Computed values

* Ac₄Cu₃MnO₁₂ (Im3̄m): r2SCAN+U Cu-projected spin moment magnitude from a calculation with spin-orbit coupling 0.69 μ_B, Mn-projected spin moment magnitude from a calculation with spin-orbit coupling 2.80 μ_B
* SrEuAu₂P₂ (P3̄m1): DFT-r2SCAN Eu-projected spin moment magnitude from a calculation with spin-orbit coupling 6.79 μ_B, total spin mag. moment incl. SO coupling 6.96 μB per formula unit
* Y6PuO12 (R-3): r2SCAN+U Pu-projected spin moment magnitude from a calculation with spin-orbit coupling 1.95 μ_B
* Ba₂PaVO₆ (Fm3̄m): DFT-r2SCAN V-projected spin moment magnitude from a calculation with spin-orbit coupling 1.47 μ_B